Computed values

Q: What does DFT (r2SCAN) give for MoBeK$_{6}$O$_{4}$F$_{6}$ (space group R3m, #160)?
A: The strain ε of the best symmetry-retaining coincidence lattice with Si(111) is 0.4 %, the MCIA on the silicon (111) substrate for mismatch up to 2% is 51 Å², the ε$_{misfit}$ for the best simple lattice match to Si(111) without symmetry breaking is 0.4 % and the misfit strain for the best simple lattice match to Si(111) is 0.4 %.

Q: What does DFT (r2SCAN) give for cobalt silicide (Co$_{3}$Si) (space group P6$_{3}$/mmc, #194)?
A: The strain ε of the best symmetry-retaining coincidence lattice with Si(111) is 9.5 %, the MCIA on the silicon (111) substrate for mismatch up to 2% is 231 Å², the ε$_{misfit}$ for the best simple lattice match to Si(111) without symmetry breaking is 21.6 % and the misfit strain for the best simple lattice match to Si(111) is 5.1 %.

Task: estimate the DFT (r2SCAN) result for MnAs (manganese monoarsenide) (space group P6$_{3}$/mmc, #194).
Answer: strain ε of the best symmetry-retaining coincidence lattice with Si(111) 3.5 %, MCIA on the silicon (111) substrate for mismatch up to 2% 154 Å², ε$_{misfit}$ for the best simple lattice match to Si(111) without symmetry breaking 3.5 % and misfit strain for the best simple lattice match to Si(111) 3.5 %